tetragonal SrCuIn6 (space group P4/mmm); r²SCAN; permittivity at 633 nm (ε1) -8.1; permittivity at 633 nm (ε2) 24